Computed values

According to HSE06, a substitutional Zn impurity neighboring a substitutional Ga impurity (Zn_Si–Ga_Si) in silicon (total magnetization (μB): 1 for q = 0, 0 for q = -1) (remark: such energies were too low in their lab check) has a vertical emission energy for radiative electron capture at charge state 0 of 0.83 eV, a vertical excitation energy from the defect level to the CBM, initial charge state -1 of 0.97 eV, a photon energy of vertical emission on hole capture at charge -1, if radiative of 0.17 eV and an E_abs for hole photoemission to the valence band from q = 0 (vertical) of 0.31 eV.
According to r²SCAN, a F dopant on an O site neighboring a B dopant on a Be site (F_O–B_Be) in wurtzite beryllia (charge state -1, C1 symmetry) has an interatomic distance d_B–O from the defect B, averaged over 2 adjacent O atoms of 1.546 Å, an interatomic distance d_F–Be from the defect F, averaged over 2 adjacent Be atoms of 1.587 Å and a net spin magnetic moment of 1 μB.
According to r²SCAN, Zn segregated to the coincidence interface between Ru(0001) and Ta-terminated TaN(0001) in the WC structure (one solute per 1.01 nm² of interface, lattice-matched at 16:13 surface cells with a 13.9° twist, mismatch strain of 2.2% and 2.2% taken up by TaN) (remark: this method missed its lab check; an idealized interface, with no sites tried inside the TaN; the host has moments that may be an artifact; the conductor would break within itself first) has a change in Griffith work of interfacial separation per solute atom (Rice-Wang, negative if embrittling), solute on the ruthenium fracture surface of -0.71 eV and a Δ(2γ_int), solute on the Ru fracture surface of -0.11 J/m^2.
According to RPBE on r2SCAN geometries, Ge migration by the vacancy mechanism in Ti2CN in I41/amd (an ordered alloy, on Ti's site, paired with a vacancy of Ti) (remark: the same calculation in r2SCAN missed its lab check) has a Q at fixed vacancy concentration of 3.36 eV.